At the r2SCAN+U level, CuFe2(P2O7)2 (space group P21/c) shows an electrons per atom (filled shells, O 2p) of 5.1 and a band centre from the valence band top (filled shells, O 2p) of -3.45 eV. At the r2SCAN level, Ti4SiC2Sb (space group P-6m2, #187) shows an electrons per atom (filled shells, Sb 5s) of 1.6, a band centre from the Fermi level (filled shells, Sb 5s) of -10.39 eV and an electrons per atom (filled shells, Sb 5p) of 3.5. According to r2SCAN, Ga2AlCrSe6 (space group C2/c, #15) has an electrons per atom (filled shells, Ga 4s) of 1.0, a band centre from the valence band top (filled shells, Ga 4s) of -7.66 eV, an electrons per atom (filled shells, Ga 4p) of 1.7, an electrons per atom (filled shells, Al 3p) of 1.8, an electrons per atom (filled shells, Cr 3d) of 4.7 and a band centre from the valence band top (filled shells, Cr 3d) of -2.38 eV. At the r2SCAN level, SrPtPoO6 (space group P312, #149) shows an electrons per atom (filled shells, Pt 5d) of 7.5, a band centre from the valence band top (filled shells, Pt 5d) of -3.80 eV, an electrons per atom (filled shells, Po 6p) of 1.4, a band centre from the valence band top (filled shells, Po 6p) of -5.22 eV, an electrons per atom (filled shells, O 2p) of 4.9 and a band centre from the valence band top (filled shells, O 2p) of -2.96 eV. According to r2SCAN, Y2CoP (space group P21/m, #11) has an electrons per atom (filled shells, Y 4d) of 2.1, a band centre from the Fermi level (filled shells, Y 4d) of -2.14 eV, an electrons per atom (filled shells, Co 3d) of 7.8, a band centre from the Fermi level (filled shells, Co 3d) of -2.01 eV, an electrons per atom (filled shells, P 3p) of 4.0 and a band centre from the Fermi level (filled shells, P 3p) of -3.65 eV. At the r2SCAN level, Na2Lu(CO3)2F (space group C2/c, #15) shows an electrons per atom (filled shells, Lu 5d) of 1.1, a band centre from the valence band top (filled shells, Lu 5d) of -4.09 eV, an electrons per atom (filled shells, Lu 4f) of 14, a band centre from the valence band top (filled shells, Lu 4f) of -2.11 eV, an electrons per atom (filled shells, C 2p) of 1.4 and a band centre from the valence band top (filled shells, C 2p) of -5.92 eV. According to r2SCAN, Au2F5 (space group C2/c, #15) has an electrons per atom (filled shells, Au 5d) of 8.9, a band centre from the valence band top (filled shells, Au 5d) of -3.55 eV, an electrons per atom (filled shells, F 2p) of 5.5 and a band centre from the valence band top (filled shells, F 2p) of -4.51 eV. At the r2SCAN+U level, BiCrAsO6 (space group C2, #5) shows an electrons per atom (filled shells, As 4s) of 0.7, a band centre from the valence band top (filled shells, As 4s) of -9.75 eV, an electrons per atom (filled shells, As 4p) of 1.1, a band centre from the valence band top (filled shells, As 4p) of -6.06 eV, an electrons per atom (filled shells, O 2p) of 4.9 and a band centre from the valence band top (filled shells, O 2p) of -3.42 eV. According to r2SCAN, La2Zn6Si3 (space group P-62m, #189) has an electrons per atom (filled shells, Si 3p) of 3.6 and a band centre from the Fermi level (filled shells, Si 3p) of -3.33 eV. At the r2SCAN+rVV10 level, InS (space group P63/mmc, #194) shows an electrons per atom (filled shells, In 5s) of 1.1, a band centre from the valence band top (filled shells, In 5s) of -5.72 eV, an electrons per atom (filled shells, In 5p) of 1.6, an electrons per atom (filled shells, S 3p) of 4.6 and a band centre from the valence band top (filled shells, S 3p) of -2.96 eV. At the r2SCAN level, ZrRhAu (space group I4mm, #107) shows an electrons per atom (filled shells, Zr 4d) of 3.0, a band centre from the Fermi level (filled shells, Zr 4d) of -2.59 eV, an electrons per atom (filled shells, Rh 4d) of 8.4, a band centre from the Fermi level (filled shells, Rh 4d) of -2.13 eV, an electrons per atom (filled shells, Au 5d) of 9.6 and a band centre from the Fermi level (filled shells, Au 5d) of -4.87 eV. According to r2SCAN, TiMnRhPt (space group F-43m) has an electrons per atom (filled shells, Ti 3d) of 2.8, a band centre from the Fermi level (filled shells, Ti 3d) of -2.93 eV, an electrons per atom (filled shells, Mn 3d) of 5.5, a band centre from the Fermi level (filled shells, Mn 3d) of -3.42 eV, an electrons per atom (filled shells, Rh 4d) of 8.4 and a band centre from the Fermi level (filled shells, Rh 4d) of -3.19 eV.